We ran PBEsol on a neutral niobium-on-silicon antisite (site 2 of 2) in ScSi2NbO8 (I-4m2, No. 119) (36-atom cell) (remark: doubtful) and found that its total magnetic moment per cell is 0.999 μB. When CoNiSi2 (Pmc2_1, No. 26) is calculated with PBEsol, the unit-cell edge length a is 3.095 Å, the unit-cell edge length b is 5.757 Å, the length of lattice vector c is 5.201 Å, the crystal density is 6.228 g/cm³, the average distance from each atom to its closest neighbor is 2.256 Å and the minimum distance between any two atoms is 2.240 Å. When a neutral Si vacancy in A15 Mo3Si (Pm-3n) (32-atom cell, Si-rich) is calculated with r2SCAN (remark: doubtful: it includes the strain energy of another functional's geometry), the E_f is 3.35 eV. When a silver atom occupying a nickel lattice site in LuNi2B2C (I4/mmm, No. 139) (1 in 10) is calculated with SevenNet-0 (machine-learned potential), the substitution energy E_sub is 1.70 eV. When a neutral oxygen vacancy (site 2 of 4) in HfTiO4 (Pc, No. 7) (24-atom cell) is calculated with HSE06, the calculated largest energy gap near the Fermi level is 3.296 eV and the calculated energy gap between occupied and unoccupied states is 1.285 eV. In experiments on HfTiO4 (orthorhombic, Pbcn), the optical gap is 3.42 eV (film, as deposited, indirect allowed transition, XPS Hf:Ti 0.48:0.52, optical absorption). We ran PBEsol on LiFe6Ge4 (0001) (R-3m, No. 166) (12.7 Å film) and found that its workfunction is 4.90 eV. We ran PBE on a neutral titanium-on-silicon antisite in B27 TiSi (32-atom cell, Ti-rich) and found that its E_f is 1.18 eV. When baddeleyite-type HfO2 (010) (10.3 Å film) is calculated with HSE06@PBE, the calculated electronic band gap is 3.32 eV. Measurements on bulk HfO2 (monoclinic, P21/c) find a band gap of 5.8 eV. When a neutral arsenic vacancy in InGa2P2As (Cm, No. 8) (36-atom cell) is calculated with LDA (remark: doubtful), the total magnetic moment per cell is 0.001 μB and the largest atomic spin magnetic moment is 0.000 μB. We ran r2SCAN on the (0001) surface of A-type Y2O3 (P-3m1) (11.8 Å film) and found that its conduction band minimum below the vacuum level is 1.91 eV. In experiments on Y2O3 (Ia-3), the electron affinity is 1.84 eV. We ran r2SCAN+D3(BJ) on 4H-Ge (P6_3/mmc, No. 194) and found that its calculated minimum vertical band gap is 0.238 eV. When a neutral Hg vacancy in BaHg (Pm-3m) (32-atom cell, Hg-rich) is calculated with PBE, the E_f is 1.25 eV. When a neutral boron vacancy in B2Te5 (I4/m, No. 87) (28-atom cell, Te-rich) is calculated with LDA (remark: doubtful: it includes the strain energy of another functional's geometry), the E_f is 1.27 eV. When In2GaB3N3P3 (P31m, No. 157) is calculated with PBEsol (remark: doubtful: it includes the strain energy of another functional's geometry), the mixing enthalpy with respect to P3m1 InBNP and P3m1 GaBNP is -0.532 meV per atom. We ran PBEsol on InGaAl4N6 (Cm, No. 8) and found that its electron effective mass is 0.25 mₑ. We ran HSE06 on an arsenic atom occupying a sulfur lattice site in spinel CdAl2S4 (6.25% As) (remark: doubtful) and found that its total magnetic moment per cell is 1 μB.